Computed values

## 3C-SiC [F-43m], yttrium substitutional on silicon, defects of charge -1 at 1 × 10²⁰ cm⁻³, no scattering by free electrons or holes
PBEsol (partly with r2SCAN force constants) + T-matrix and Boltzmann transport results
remark: the same calculation in r2SCAN missed its lab check on dopants that give free carriers; the defect's scattering is probably a little low; may not be converged in the phonon mesh; from a small supercell, whose images affect the defect strongly
lattice thermal conductivity at 300 K with defect scattering from force-constant changes only: 229 W m⁻¹ K⁻¹

## periclase (MgO), nickel substitutional on magnesium, 1×10^20 uncharged defects per cm³, each with 2 unpaired electrons
r2SCAN + T-matrix and Boltzmann transport results
remark: this method missed its lab check; leaves out scattering by the defect's spin or reorientation
κ<sub>L</sub> (300 K, boundary MFP 20 nm): 18.1 W m⁻¹ K⁻¹
κ<sub>L</sub> (300 K, boundary MFP 100 nm): 28.5 W m⁻¹ K⁻¹
κ<sub>L</sub> (300 K, boundary MFP 1000 nm): 37.8 W m⁻¹ K⁻¹

## beta-Si<sub>3</sub>N<sub>4</sub>, phosphorus substitutional on silicon, defect charge -1, off-center P resembling an interstitial next to a vacancy, scattering by free carriers excluded, 1e20 defects per cm³, mean over crystal directions
PBEsol (partly with r2SCAN force constants) + T-matrix and Boltzmann transport results
remark: the same calculation in r2SCAN missed its lab check on dopants that give free carriers; the defect's scattering is probably a little low; this method makes the pure crystal's conductivity far too high
lattice thermal conductivity at 300 K with defect scattering from force-constant changes only: 93.1 W m⁻¹ K⁻¹

## beta-Ga<sub>2</sub>O<sub>3</sub> [C2/m], arsenic substitutional on gallium, neutral defect on the octahedrally coordinated Ga site, orientation-averaged
HSE06 (partly with r2SCAN force constants) + T-matrix and Boltzmann transport results
remark: the same calculation in r2SCAN missed its lab check
lattice thermal conductivity at 300 K for a defect concentration of 1 × 10¹⁷ cm⁻³: 16.2 W m⁻¹ K⁻¹
phonon heat conductivity for 1 × 10¹⁸ defects per cubic centimetre at 300 K: 16.2 W m⁻¹ K⁻¹
κ<sub>lat</sub>(300 K) at a defect concentration of 1×10¹⁹ cm⁻³: 16.0 W m⁻¹ K⁻¹
phonon thermal conductivity at 300 K and a defect density of 1 × 10²⁰ cm⁻³: 14.5 W m⁻¹ K⁻¹
phonon thermal conductivity at 300 K and a defect density of 1 × 10²¹ cm⁻³: 9.75 W m⁻¹ K⁻¹

## zinc-blende GeSi, calcium substitutional on silicon, ordered cell, q = 0, Ca relaxed off-site
r2SCAN + T-matrix and Boltzmann transport results
remark: this method missed its lab check; rough, as it's largely extrapolated to long waves; rough, as its electronic state depends on the k-points; the real, disordered material conducts heat much less well; rough, as an atom is too loosely held to be harmonic; sensitive to a small gap between the defect's levels
phonon thermal conductivity at 300 K and a defect density of 1 × 10²¹ cm⁻³: 9.36 W m⁻¹ K⁻¹

## zinc-blende AlAs [F-43m], vacancy on As's site, charge +3, no free-carrier scattering
HSE06 (partly with r2SCAN force constants) + T-matrix and Boltzmann transport results
remark: the same calculation in r2SCAN missed its lab check on dopants that give free carriers; the defect's scattering is probably a little low; a lower structure may have been missed; this charge state may not be the stable one
lattice thermal conductivity at 300 K for a defect concentration of 1 × 10¹⁷ cm⁻³: 99.3 W m⁻¹ K⁻¹
phonon heat conductivity for 1 × 10¹⁸ defects per cubic centimetre at 300 K: 92.7 W m⁻¹ K⁻¹
κ<sub>lat</sub>(300 K) at a defect concentration of 1×10¹⁹ cm⁻³: 60.7 W m⁻¹ K⁻¹
phonon thermal conductivity at 300 K and a defect density of 1 × 10²⁰ cm⁻³: 21.8 W m⁻¹ K⁻¹
phonon thermal conductivity at 300 K and a defect density of 1 × 10²¹ cm⁻³: 6.73 W m⁻¹ K⁻¹

## cubic BAs [F-43m], F on As's site, charge -1, 1 unpaired electron, F relaxed off the site, no free-carrier scattering, 1e20 defects/cm³
PBEsol (partly with r2SCAN force constants) + T-matrix and Boltzmann transport results
remark: the same calculation in r2SCAN missed its lab check on dopants that give free carriers; leaves out scattering by the defect's spin or reorientation
κ<sub>L</sub> (300 K, boundary MFP 20 nm): 15.4 W m⁻¹ K⁻¹
κ<sub>L</sub> (300 K, boundary MFP 100 nm): 32.0 W m⁻¹ K⁻¹
κ<sub>L</sub> (300 K, boundary MFP 1000 nm): 50.1 W m⁻¹ K⁻¹

## zinc-blende InAs [F-43m], vacancy on In's site, charge -3, no free-carrier scattering, 1e20 defects/cm³
HSE06 (partly with r2SCAN force constants) + T-matrix and Boltzmann transport results
remark: the same calculation in r2SCAN missed its lab check on dopants that give free carriers; the defect's scattering is probably a little low; from a small supercell, whose images affect the defect strongly; a lower structure may have been missed; this charge state may not be the stable one
κ<sub>L</sub> (300 K, boundary MFP 20 nm): 2.16 W m⁻¹ K⁻¹
κ<sub>L</sub> (300 K, boundary MFP 100 nm): 3.50 W m⁻¹ K⁻¹
κ<sub>L</sub> (300 K, boundary MFP 1000 nm): 5.70 W m⁻¹ K⁻¹